Simulation summary

the Mg$_{3}$PdGa$_{2}$Al$_{3}$(10$\bar{1}$0) surface [P$\bar{6}$2m, no. 189] (17.8 Å film) was studied in DFT (PBEsol), where its calculated band gap equals 0.00 eV.
A Sn$_{Ta}$ center in TiTa$_{2}$ [I4/mmm, no. 139] (1 in 18) was studied in DFT-LDA, where its mean density of states in a window of roughly ±0.4 eV centred on E$_{F}$ equals 1.449 states/eV per atom.
The (100) surface of RuIrO4 [I41md] (9.5 Å film) was studied in DFT (PBEsol), where its work function φ equals 5.63 eV.
Within r2SCAN+SOC, a Pt$_{Ti}^{×}$ center (13-fold site) in Ti$_{3}$Pt$_{4}$Si$_{4}$ [C2/m, no. 12] (33-atom cell, from the pure elements) (remark: doubtful: it includes the strain energy of another functional's geometry) is found to have a defect formation energy of 1.75 eV.